Calculated properties

Conduction electrons in cesium triborate [No. 19] was studied in r2SCAN+SOC, where its Seebeck coefficient at 600 K (doping 1e+18 per cm³) equals -506 μV/K, its Seebeck coefficient at 600 K (doping 1e+19 per cm³) equals -310 μV/K and its Seebeck coefficient at 600 K (doping 1e+20 per cm³) equals -134 μV/K.
ordered Mg<sub>0.75</sub>Hg<sub>0.25</sub>O [No. 31] was studied in r2SCAN (remark: signs depend on the cell's orientation), where its piezoelectric strain coefficient (d15) equals -13.8 pC/N, its piezoelectric strain coefficient (d24) equals -14.1 pC/N, its piezoelectric strain coefficient (d31) equals -7.2 pC/N, its piezoelectric strain coefficient (d32) equals -8.0 pC/N and its piezoelectric strain coefficient (d33) equals 15.1 pC/N.
Within HSE06+SOC, conduction electrons in Sr<sub>3</sub>Ag<sub>2</sub>Sc<sub>2</sub>O<sub>5</sub>S<sub>2</sub> [No. 139] is found to have a Seebeck coefficient at 600 K (doping 1e+18 per cm³) of -501 μV/K, a Seebeck coefficient at 600 K (doping 1e+19 per cm³) of -306 μV/K and a Seebeck coefficient at 600 K (doping 1e+20 per cm³) of -129 μV/K.
Within r2SCAN+SOC, La4O4Se3 [Amm2] is found to have a undoped conductivity over relaxation time (a, 900 K) of 0.0010 ×10¹⁸ per Ω m s, a undoped conductivity over relaxation time (b, 900 K) of 4e-05 ×10¹⁸ per Ω m s and a undoped conductivity over relaxation time (c, 900 K) of 1.1e-05 ×10¹⁸ per Ω m s.